Relaxed structures from a DFT study of a free-standing 0.82 nm diameter [0001] nanowire of Al3Ir (P63/mmc); 27 atoms per repeat

They can include metastable forms, forms that only their symmetry keeps from distorting, and reference structures, such as a clean host or a free molecule. Many lattices were held, and may come from another functional.

A wire (20 Al and 7 Ir atoms), relaxed in PBEsol:
27
Lattice="7.7377 0 0 0 18.7 0 0 -9.35 16.1947" pbc="T F F"
Al 4.526 4.618 4.597
Al 7.148 4.595 4.743
Ir 1.981 4.598 4.824
Al 0.647 6.683 5.65
Al 3.285 6.722 5.737
Ir 5.806 6.55 5.769
Al 0.733 2.645 5.909
Al 3.378 2.661 5.887
Ir 5.926 2.698 5.985
Al 5.539 4.666 7.138
Al 2.083 4.774 7.166
Al 7.051 6.947 7.909
Ir 1.858 7.008 7.901
Al 4.616 2.057 8.153
Ir 2.071 2.644 8.166
Al 7.24 2.845 8.232
Al 4.37 6.806 8.238
Ir 5.98 5.069 9.43
Al 0.722 5.404 9.458
Al 3.538 4.11 9.582
Al 2.457 7.142 10.292
Al 1.07 2.889 10.507
Al 5.97 2.645 10.571
Al 4.608 6.029 11.29
Ir 2.15 4.925 11.452
Al 7.242 4.874 11.766
Al 4.199 3.621 12.277

A wire (20 Al and 7 Ir atoms), relaxed in PBEsol:
27
Lattice="7.7377 0 0 0 18.7 0 0 -9.35 16.1947" pbc="T F F"
Al 4.505 4.675 4.649
Al 7.102 4.675 4.649
Ir 1.934 4.675 4.795
Al 0.608 2.651 5.811
Al 3.261 2.651 5.811
Al 0.608 6.699 5.811
Al 3.261 6.699 5.811
Ir 5.803 2.733 5.895
Ir 5.803 6.617 5.895
Al 1.934 4.675 7.095
Al 5.803 4.675 7.11
Al 4.483 2.459 8.162
Al 7.123 2.459 8.162
Ir 1.934 2.616 8.165
Ir 1.934 6.734 8.165
Al 4.483 6.891 8.162
Al 7.123 6.891 8.162
Ir 5.803 4.675 9.437
Al 0.578 4.675 9.453
Al 3.29 4.675 9.453
Al 1.934 2.5 10.603
Al 5.803 2.479 10.642
Al 1.934 6.85 10.603
Al 5.803 6.871 10.642
Ir 1.934 4.675 11.604
Al 4.453 4.675 11.942
Al 7.153 4.675 11.942

A wire (20 Al and 7 Ir atoms), relaxed in r2SCAN:
27
Lattice="7.7377 0 0 0 18.7 0 0 -9.35 16.1947" pbc="T F F"
Al 4.525 4.603 4.612
Al 7.139 4.599 4.731
Ir 1.967 4.591 4.858
Al 0.63 6.692 5.633
Ir 5.776 6.548 5.773
Al 3.242 6.655 5.756
Al 0.735 2.614 5.879
Al 3.367 2.677 5.893
Ir 5.924 2.689 5.963
Al 5.632 4.654 7.131
Al 1.918 4.75 7.233
Al 7.038 6.95 7.869
Ir 1.842 7.002 7.928
Al 4.64 2.086 8.132
Ir 2.105 2.587 8.143
Al 7.265 2.742 8.195
Al 4.38 6.776 8.178
Ir 5.969 5.067 9.429
Al 3.522 4.1 9.588
Al 0.616 5.71 9.69
Al 2.609 7.167 10.279
Al 1.051 3.018 10.409
Al 5.983 2.602 10.492
Al 4.656 6.042 11.303
Ir 2.181 4.949 11.464
Al 7.152 4.701 11.825
Al 4.329 3.654 12.243
